Simulation summary

| Crystal | Symmetry | Case | Theory | Remark | Result |
|---|---|---|---|---|---|
| Co2ScTi | P4/mmm, no. 123 | (110) facet, slab thickness = 6.3 Å | rMS-RPBEl | doubtful | workfunction 3.93 eV |
| Y5Sc4Rh4 | I4/m | - | PET-MAD-S 1.6 (machine-learned potential) | - | C44 27.71 GPa; polycrystalline Poisson's ratio ν (Hill average) 0.357; polycrystalline longitudinal sound velocity 4.142 km s⁻¹; transverse sound velocity vt of the polycrystalline aggregate 1.956 km s⁻¹; θD^el 231.5 K |
| BY | Cmcm, no. 63 | (100) facet, slab thickness = 7.0 Å | DFT (r2SCAN) | - | mean NN distance 2.103 Å; slab thickness d between the centres of the outermost atoms 5.216 Å; minimum nearest-neighbour distance 1.632 Å |
| C2OTi3 | C2/m, no. 12 | substitutional vanadium on the Ti site (site 1 of 2), site fraction 1/18 | DFT-PBEsol | - | average DOS within approximately ±0.4 eV of the Fermi level 0.347 states/eV per atom |
| Pd5TaZn4 | P4/mmm, no. 123 | (110) facet, slab thickness = 4.0 Å | hybrid DFT (HSE06) | doubtful: it includes the strain energy of another functional's geometry | E_surf 1.60 J m⁻² |
| ZrAsS | Immm | (100) surface, 5.4 Å film | DFT (r2SCAN) | - | workfunction 3.54 eV |
| BaAg2SiSTe3 | P1 | neutral S-on-Si antisite, 32-atom cell, from the pure elements | DFT (LDA) | doubtful: it includes the strain energy of another functional's geometry | ΔEf 1.82 eV |
| InSbSe3 | Pnma, no. 62 | (100) facet, slab thickness = 10.1 Å | DFT (r2SCAN) | - | electron affinity 4.80 eV |